First-principles data

| compound | space group | case | measured | theory | remark | conduction band minimum below the vacuum level [eV] |
|---|---|---|---|---|---|---|
| TeO3 | Pnna, orthorhombic | (010) slab, terminated by half a layer of O, with O and Te beneath, from the bulk band edges | - | r2SCAN | - | 7.40 |
| MgGa2SnN4 | I-42m | (110) surface, ending in MgSnN2 over Ga2N2, from the bulk band edges | - | r2SCAN | - | 3.51 |
| olivine Tm2ZnS4 | - | (100) slab, Tm-terminated, with 2 S beneath, from the bulk band edges | - | r2SCAN | 4f levels left out | 4.05 |
| cinnabar-type HgSe | P3221 | (10-10) surface, ending in Se over Hg, from the bulk band edges | - | r²SCAN+rVV10 | - | 4.61 |
| B1 BaTe | - | (210) slab, BaTe-terminated, with BaTe beneath, from the bulk band edges | BaTe (cubic, Fm-3m): electron affinity 1.43 eV (298 K) | r²SCAN+rVV10 | - | 2.68 |
| C7H3AgN2O6 | P21/c, monoclinic | (010) slab, O-terminated, with ON beneath, from the bulk band edges | - | r²SCAN+rVV10 | - | 5.12 |
| Mo2Se3S | P-6m2 | (0001) surface, ending in Se over Mo, Se, Se, Mo, Se and Se, from the bulk band edges | - | r²SCAN+rVV10 | - | 4.82 |
| BaSc2(SeO3)4 | P-1, triclinic | (001) slab, terminated by half a layer of BaSc, with 2 O beneath, from the bulk band edges | - | r2SCAN | - | 1.33 |
| MnSn5Se6 | C2/m, monoclinic | (10-1) slab, Se-terminated, with MnSn5Se4 beneath, from the bulk band edges | - | r²SCAN+rVV10 | - | 3.84 |
| BiCd2O2(AsO4) | Cmc21 | (130) surface, ending in CdO over O, from the bulk band edges | - | HSE06 | - | 3.13 |
| ordered Hg0.5Cd0.5Se | Pmn21, orthorhombic | (010) slab, CdSe-terminated, with CdSe beneath, from the bulk band edges | - | HSE06 | - | 5.41 |
| CsDyZnSe3 | Cmcm | (010) surface, ending in Cs over 2 Se, from the bulk band edges | - | r²SCAN+rVV10 | 4f levels left out | 0.54 |